spinel MnFe$_2$O$_4$; r²SCAN+U; OH adsorption free energy: 0.94 eV; OER overpotential: 1.16 V; ΔG_O* − ΔG_OH*: 2.39 eV; distance of the descriptor ΔG(*O) − ΔG(*OH) from 1.6 eV: 0.79 eV
V4O7 [P-1]; r²SCAN+U; OH adsorption free energy: 0.49 eV; OER overpotential: 1.87 V; ΔG_O* − ΔG_OH*: 0.42 eV; distance of the descriptor ΔG(*O) − ΔG(*OH) from 1.6 eV: 1.18 eV
Ca$_3$Fe$_2$Si$_4$O$_{14}$ [P2$_1$/c]; r²SCAN+U; OH adsorption free energy: 0.78 eV
Zn$_3$Mn$_9$O$_{16}$ [P$\bar{4}$m2]; r2SCAN; OH adsorption free energy: 0.82 eV; OER overpotential: 0.40 V; ΔG_O* − ΔG_OH*: 1.63 eV; distance of the descriptor ΔG(*O) − ΔG(*OH) from 1.6 eV: 0.03 eV
Cu2CdSiO4 [Pc]; r2SCAN; OH adsorption free energy: -0.12 eV; OER overpotential: 0.87 V; ΔG_O* − ΔG_OH*: 1.81 eV; distance of the descriptor ΔG(*O) − ΔG(*OH) from 1.6 eV: 0.21 eV
YMoO$_3$ [Pnma]; r²SCAN+U; OH adsorption free energy: -1.10 eV; OER overpotential: 1.69 V; ΔG_O* − ΔG_OH*: 0.26 eV
Mn$_2$TiO$_4$ [P4$_3$22]; r²SCAN+U; OH adsorption free energy: 0.67 eV; OER overpotential: 0.80 V; ΔG_O* − ΔG_OH*: 2.03 eV; distance of the descriptor ΔG(*O) − ΔG(*OH) from 1.6 eV: 0.43 eV
perovskite HoVO$_3$; r²SCAN+U; OH adsorption free energy: -0.73 eV; OER overpotential: 1.71 V; ΔG_O* − ΔG_OH*: 0.28 eV
Al$_4$V$_2$O$_9$ [P$\bar{3}$c1]; r²SCAN+U; OH adsorption free energy: -0.34 eV; OER overpotential: 1.48 V; ΔG_O* − ΔG_OH*: 0.16 eV
Sr2V3O9 [Cc]; r²SCAN+U; OH adsorption free energy: 0.07 eV; OER overpotential: 1.60 V; ΔG_O* − ΔG_OH*: 0.76 eV
ZnAu$_2$SiO$_4$ [Pc]; r2SCAN; OH adsorption free energy: 1.36 eV
CrTiSbO$_6$ [P4$_2$nm]; r²SCAN+U; OH adsorption free energy: 0.97 eV; ΔG_O* − ΔG_OH*: 1.33 eV; distance of the descriptor ΔG(*O) − ΔG(*OH) from 1.6 eV: 0.27 eV
Ba3Mn2O8 [R-3m]; r²SCAN+U; OH adsorption free energy: 0.08 eV; OER overpotential: 0.62 V; ΔG_O* − ΔG_OH*: 1.50 eV; distance of the descriptor ΔG(*O) − ΔG(*OH) from 1.6 eV: 0.10 eV
ScCrTeO$_6$ [P$\bar{3}$1c]; r²SCAN+U; OH adsorption free energy: 0.66 eV; OER overpotential: 0.90 V; ΔG_O* − ΔG_OH*: 0.96 eV; distance of the descriptor ΔG(*O) − ΔG(*OH) from 1.6 eV: 0.64 eV
SrV$_4$O$_9$ [P4/n]; r²SCAN+U; OH adsorption free energy: -0.43 eV; OER overpotential: 1.50 V; ΔG_O* − ΔG_OH*: 0.55 eV; distance of the descriptor ΔG(*O) − ΔG(*OH) from 1.6 eV: 1.05 eV
CrGeSbO6 [P42nm]; r²SCAN+U; OH adsorption free energy: 0.87 eV; ΔG_O* − ΔG_OH*: 1.36 eV; distance of the descriptor ΔG(*O) − ΔG(*OH) from 1.6 eV: 0.24 eV